First-principles data

Task: estimate the r²SCAN on HSE06 geometries result for Si on Zn's site next to a vacancy of Zn in wurtzite ZnO (space group P63mc) (charge +2, spin 1, about Cs symmetry, nucleus: Zn with 4 O at 1.94 to 2.00 Å, 2.0 Å from the atom with the most spin, mean of 2 alike, the higher in isotropic coupling's size of 2 such).
Answer: eQV_zz/h (⁶⁷Zn) 13.4 MHz and integrated spin magnetization in the atom's Voronoi volume 0.015 electrons